## tetragonal Cl5 Cs2 V1 [P4/mmm]
r2SCAN+U results
D_calc: 3.03 g/cm3
E_hull (compound itself excluded from the hull): 8 meV/atom

## La2O2(TeO3) [P21]
DFT (PBE) results
D_calc: 5.70 g/cm3
E_hull (compound itself excluded from the hull): 15 meV/atom
energy of cohesion: 5.91 eV/atom